Calculations on orthorhombic MgNiAs in No. 62 with r²SCAN yield an interband ε2 (0.5 eV) of 40, an interband ε2 (0.75 eV) of 21, an interband ε2 (1 eV) of 20, an interband ε2 (1.25 eV) of 13, an interband ε2 (1.5 eV) of 6.7 and an interband ε2 (2 eV) of 9.7. With r²SCAN, we obtain for tetragonal WNi6Al in No. 123 an interband ε2 (3 eV) of 20 and an interband ε2 (5 eV) of 7.0. With r²SCAN, we obtain for TiRh5 in Cmmm an interband ε2 (0.5 eV) of 146, an interband ε2 (0.75 eV) of 99, an interband ε2 (1 eV) of 73, an interband ε2 (1.25 eV) of 61, an interband ε2 (1.5 eV) of 52 and an interband ε2 (2 eV) of 39. Calculations on tetragonal SrNi2P4 in No. 139 with r²SCAN yield an interband ε2 (0.5 eV) of 27, an interband ε2 (0.75 eV) of 16, an interband ε2 (1 eV) of 8.4, an interband ε2 (1.25 eV) of 9.8, an interband ε2 (1.5 eV) of 8.8 and an interband ε2 (2 eV) of 14. With r²SCAN, we obtain for Y2CoSn6 in Cmmm an interband ε2 (0.5 eV) of 58, an interband ε2 (0.75 eV) of 35, an interband ε2 (1 eV) of 24, an interband ε2 (1.25 eV) of 21, an interband ε2 (1.5 eV) of 24 and an interband ε2 (2 eV) of 26. Calculations on cubic Y3Ni2Al6 in No. 229 with r²SCAN yield an interband ε2 (0.5 eV) of 53, an interband ε2 (0.75 eV) of 58, an interband ε2 (1 eV) of 33, an interband ε2 (1.25 eV) of 35, an interband ε2 (1.5 eV) of 33 and an interband ε2 (2 eV) of 21. With r²SCAN, we obtain for tetragonal CaLaNi4Ge4 in No. 123 an interband ε2 (0.5 eV) of 62, an interband ε2 (0.75 eV) of 32, an interband ε2 (1 eV) of 19, an interband ε2 (1.25 eV) of 13, an interband ε2 (1.5 eV) of 8.5 and an interband ε2 (2 eV) of 11. Calculations on AgZn3 in P-6m2 with r²SCAN yield an interband ε2 (3 eV) of 14 and an interband ε2 (5 eV) of 1.9.